Formula  System  Theory  Remark  Result
interstitial H in the Si4O5N2/Si(001) interface region  d = 0.5 Å into Si from interface 2, N-bonded (1) for q = +1, Si-bonded (1) for q = -1  DFT-r2SCAN  one site in one model; a metastable level in HSE06; the same calculation in HSE06 missed its lab check  ε(0/-1) − E_VBM, Si 0.49 eV
bilayer of α-In2Se3 (fourfold side down) on α-In2Se3 (fourfold side up) midway between AcBbA BcCaB and AcBbA CaAbC stacking  with +1% biaxial strain applied, stacking notation starts at the bottom, capitals mark anions  optB86b-vdW  not checked against measurements; a layer's own planes slip at some shifts, so it may keep its form only by symmetry; sensitive to the choice of valence shells  energy referenced to the AcBbA BcCaB stacking sequence 22.41 meV per unit cell; spacing of the atomic planes bounding the van der Waals gap 3.152 Å
gaseous RuH2Cl  name: chlorodihydridoruthenium  ωB97X-D3(BJ)  a species has a lower, rearranged form  ω_1 (harmonic, 6 modes in ascending order) 422 cm-1; ω_2 (harmonic, 6 modes in ascending order) 464 cm-1; ω_3 (harmonic, 6 modes in ascending order) 532 cm-1; ω_4 (harmonic, 6 modes in ascending order) 746 cm-1; ω_5 (harmonic, 6 modes in ascending order) 2243 cm-1; ω_6 (harmonic, 6 modes in ascending order) 2299 cm-1
HfO2 (polar orthorhombic, No. 29) doped with Sc and Nb on 3.12% and 3.12% of the cation sites respectively  stress-free, single Hf30ScNbO64 special quasirandom structure, lowest-barrier path found without constraints for polarization reversal in 32 formula units  DFT (LDA)  not checked against measurements  ferroelectric switching energy barrier 56.4 meV per formula unit